DFT results

r2SCAN+U predicts that As1 Cu1 Fe1 O6 (C2/c) has a band gap pressure coefficient of -31.5 meV/GPa, a calculated band-gap deformation potential dE_g/d ln V of 3.75 eV, a calculated volume deformation potential of the minimum direct band gap of 3.53 eV, a d(log moment)/d(log volume) of 0.19 and an inverse volume compressibility of 119 GPa. r2SCAN+rVV10 gives CH5PO3N2 (P-1) a band gap pressure coefficient of -69.0 meV/GPa, a calculated band-gap deformation potential dE_g/d ln V of 1.07 eV, a calculated volume deformation potential of the minimum direct band gap of 1.07 eV and an inverse volume compressibility of 15.5 GPa. DFT-r2SCAN predicts that Ca2GaF7 (Pnma) has a band gap pressure coefficient of 66.0 meV/GPa, a calculated band-gap deformation potential dE_g/d ln V of -4.90 eV, a calculated volume deformation potential of the minimum direct band gap of -4.90 eV and an inverse volume compressibility of 74.2 GPa. DFT-r2SCAN gives Hf2 N4 Zr1 (Cmcm) a band gap pressure coefficient of -12.3 meV/GPa, a calculated band-gap deformation potential dE_g/d ln V of 2.99 eV, a calculated volume deformation potential of the minimum direct band gap of 3.09 eV and an inverse volume compressibility of 243 GPa.